Computed values

r2SCAN meta-GGA run on NbV2W7 [P2/m, #10] finished: density ρ = 15.81 g/cm³, energy relative to competing phases = 24 meV/atom, cohesive energy per atom = 7.22 eV atom⁻¹, DOS at the Fermi level = 0.45 per eV per atom
r2SCAN meta-GGA run on SrAg2F8 [I422, #97] finished: density ρ = 4.31 g/cm³, energy relative to competing phases = -46 meV/atom, cohesive energy per atom = 3.37 eV atom⁻¹
r2SCAN meta-GGA run on YRe4Si2 [P42/mnm] finished: density ρ = 13.23 g/cm³, energy relative to competing phases = -114 meV/atom, cohesive energy per atom = 6.75 eV atom⁻¹, DOS at the Fermi level = 0.49 per eV per atom
r2SCAN meta-GGA run on YZr8Al3 [P4/mmm, #123] finished: density ρ = 5.78 g/cm³, energy relative to competing phases = 44 meV/atom, cohesive energy per atom = 5.30 eV atom⁻¹, DOS at the Fermi level = 0.94 per eV per atom